According to HSE06, the Ti_Hf–Ba_Hf pair in monoclinic hafnium dioxide (P21/c) (charge -1, spin 1/2, about C1 symmetry, nucleus: O with 1 Ti at 1.85 Å, 1 O at 2.04 Å, 1 Hf at 2.12 Å and 1 Ba at 2.51 Å, 2.04 Å from the atom with the most spin) (remark: this charge is never the stable one) has a principal ¹⁷O hyperfine value (smallest in size) of -15.2 MHz, a principal ¹⁷O hyperfine value (middle in size) of -16.6 MHz, a principal ¹⁷O hyperfine value (largest in size) of -194 MHz and a core-polarization part of the isotropic ¹⁷O hyperfine coupling of 51.5 MHz.
At the HSE06 level, the C_O–Al_Zr pair in monoclinic zirconium oxide (P21/c) (charge 0, spin 1/2, on the O site with 3 Zr at a mean 2.09 Å, about C1 symmetry, nucleus: O with 3 Zr at 2.10 to 2.19 Å, 2.76 Å from the atom with the most spin) (remark: this charge is never the stable one) shows a principal ¹⁷O hyperfine value (smallest in size) of -8.49 MHz, a principal ¹⁷O hyperfine value (middle in size) of -8.61 MHz, a principal ¹⁷O hyperfine value (largest in size) of -24.5 MHz and a core-polarization part of the isotropic ¹⁷O hyperfine coupling of 4.16 MHz.
At the HSE06 level, the Y_Al–La_Al pair in sapphire (aluminium oxide) (charge +1, spin 1/2, about C1 symmetry, nucleus: O with 2 Al at 1.88 to 1.95 Å, 1 O at 2.12 Å, 1 La at 2.20 Å and 1 Y at 2.26 Å, 2.12 Å from the atom with the most spin) shows a principal ¹⁷O hyperfine value (smallest in size) of -4.53 MHz, a principal ¹⁷O hyperfine value (middle in size) of -5.31 MHz, a principal ¹⁷O hyperfine value (largest in size) of -215 MHz and a core-polarization part of the isotropic ¹⁷O hyperfine coupling of 59.1 MHz.
According to HSE06, the Y_Zr–Y_Hf pair in hafnium zirconate (Pc) (polar orthorhombic phase, Hf and Zr in alternate (001) planes, charge -1, spin 1/2, about C1 symmetry, nucleus: O with 1 Hf at 2.06 Å, 1 Zr at 2.11 Å and 2 Y at 2.20 to 2.98 Å, 2.66 Å from the atom with the most spin) (remark: this charge is never the stable one) has a principal ¹⁷O hyperfine value (smallest in size) of -0.01 MHz, a principal ¹⁷O hyperfine value (middle in size) of -0.27 MHz, a principal ¹⁷O hyperfine value (largest in size) of -28.7 MHz and a core-polarization part of the isotropic ¹⁷O hyperfine coupling of 7.96 MHz.